Computed values

cuprous oxide in Pn-3m, No. 224, Cu-site Zn complexed with Cu-site Mg
functional: HSE
remark: the host may rearrange around Mg_Cu–Zn_Cu(0)
μ_spin(q = 0): 0 μB

Hg0.733V0.267Se in F-43m, No. 216, disordered solid solution
functional: r2SCAN+rVV10
ΔH_mix: 8.7 meV per atom
interaction parameter Ω: 0.089 eV per shared site
net spin magnetization: 0.38 μB/atom
ρ: 7.18 g cm⁻³
V/V_Vegard − 1: 0.7 %

La4PdAu3 in Pmm2, No. 25, (001) face, top layer La, then Au and Pd and, on the other side, top layer La, then Au and Au
functional: r²SCAN
average surface energy of the two slab faces: 0.75 J m-2
directionally averaged mean tensile surface stress f: 0.9 N/m

Pt0.762Mo0.238S2 in P-3m1, random alloy
functional: r2SCAN+rVV10
average Pt–S nearest-neighbor distance: 2.39 angstrom
average Mo–S nearest-neighbor distance: 2.46 angstrom

PtS in P42/m
functional: r²SCAN
formation enthalpy: -0.51 eV per atom
measured: PtS (P42/mmc): formation enthalpy = -0.4375 eV/atom (298 K)

two-layer pseudowollastonite (CaSiO3) in C2/c, (10-1) surface, ending in O over Ca, from the bulk band edges
functional: HSE
electron affinity: 1.99 eV

magnesium metavanadate in C2/c, No. 15, (110) face, top layer O (out of VO), then V (out of VO) and O, from the bulk band edges
functional: r²SCAN
VBM depth below vacuum: 9.15 eV

orthorhombic perovskite calcium hafnate, (001) face, top layer 2 O, then O, from the bulk band edges
functional: HSE
electron affinity: 0.92 eV

Fe7Co in R-3m, No. 166, (0001) face, top layer Fe, then Co and, on the other side, top layer Fe, then Fe, Fe and Fe
functional: r²SCAN
average surface energy of the two slab faces: 2.73 J m-2
directionally averaged mean tensile surface stress f: 1.6 N/m

chalcopyrite InAlAs2 in I-42d, interstitial As
functional: r2SCAN+rVV10 with HSE06 band edges
remark: further charges may be stable
transition level ε(+/3+) measured from the VBM: 0.05 eV
transition level ε(+/3+) measured down from the CBM: 1.59 eV
acceptor ionization energy (-/0): 1.06 eV
transition level ε(-/0) measured down from the CBM: 0.58 eV

SrCu(OH)4·H2O in P2/c, No. 13, (100) face, top layer a half layer of O, then H and H, from the bulk band edges
functional: HSE
VBM depth below vacuum: 6.15 eV

ZnTa2O6 in P42/mnm, (110) surface, ending in 2 O over O, from the bulk band edges
functional: HSE
VBM depth below vacuum: 8.42 eV

Au2GeS3 in Cmc21, No. 36, neutral Au-site vacancy, gold chemical potential at its upper limit
functional: r2SCAN+rVV10
defect formation energy: 0.41 eV

Sr4SnSe5 in I4, (110) surface, ending in SnSe over SrSe, from the bulk band edges
functional: r2SCAN+rVV10
VBM depth below vacuum: 5.31 eV

yttrium gallium garnet (Y3Ga5O12), O-site Cl, growth conditions giving the lowest defect formation energy
functional: r2SCAN with HSE06 band edges
energy of defect formation with the Fermi level at the gap centre: 1.33 eV

BaAl2Te4 in P4/nbm, No. 125, Te-site I, growth conditions giving the lowest defect formation energy
functional: r2SCAN+rVV10 with HSE06 band edges
remark: further charges may be stable
energy of defect formation with the Fermi level at the gap centre: 0.57 eV

AgAu2GeS4 in I222, No. 23
functional: r2SCAN+rVV10
formation enthalpy: -0.12 eV per atom

SnS0.25Se0.75 in Pnma, random alloy
functional: r2SCAN+rVV10
ΔH_mix: 3.1 meV per atom
interaction parameter Ω: 0.033 eV per shared site
ρ: 5.81 g cm⁻³
V/V_Vegard − 1: 0.3 %

Hf2CBrCl in P3m1, No. 156
functional: r2SCAN+rVV10
layer thickness d (between outermost atomic centres): 6.01 angstrom
layer strain upon isolation from the bulk: 0.0 %
basal spacing of the crystal: 9.17 angstrom
d_min (interlayer, atom to atom): 3.72 angstrom

gadolinium titanate in Cmc21, No. 36, (110) face, top layer O, then Ti
functional: r²SCAN
atom-projected moment m of the Gd atoms closest to the surface: 6.81 μB

diopside (calcium magnesium metasilicate), H in an interstitial position
functional: r2SCAN with HSE06 band edges
transition level ε(-/+) measured from the VBM: 4.73 eV
transition level ε(-/+) measured down from the CBM: 2.28 eV

perovskite KMgF3 in Pm-3m, Sc on Mg's site, in the growth that favours it most
functional: r2SCAN with HSE06 band edges
energy of defect formation with the Fermi level at the gap centre: -1.86 eV

C9H7NO4Zn in C2/c, No. 15, O-site vacancy, crystallographic site 8f, atomic coordinates (0.06, 0.1, 0.57)
functional: HSE
transition level ε(+/2+) measured from the VBM: 0.69 eV
transition level ε(+/2+) measured down from the CBM: 4.00 eV
transition level ε(0/+) measured from the VBM: 2.08 eV
donor ionization energy (0/+): 2.62 eV
acceptor ionization energy (-/0): 4.45 eV
transition level ε(-/0) measured down from the CBM: 0.25 eV

LuZrSb in I4/mmm, (101) surface, ending in Sb over Zr and, on the other side, ending in Lu over Zr
functional: r²SCAN
average surface energy of the two slab faces: 1.42 J m-2
directionally averaged mean tensile surface stress f: 1.6 N/m